formula & space group & method & calculated band gap E$_g$ [eV] \\
\hline
Na2YNpO6 & P21/c & HSE & 3.15 \\
Ti8O13 & R-3 & HSE & 1.84 \\